DFT results

- Be3EuCaO5 (P3): r²SCAN density ρ 4.21 g cm⁻³, energy above the convex hull of competing phases 78 meV atom⁻¹, cohesion energy 5.95 eV atom⁻¹
- Sn3Co4Zr3 (Imm2): r²SCAN+rVV10 density ρ 8.25 g cm⁻³, energy above the convex hull of competing phases 25 meV atom⁻¹, cohesion energy 5.27 eV atom⁻¹, DOS at EF 0.55 per eV per atom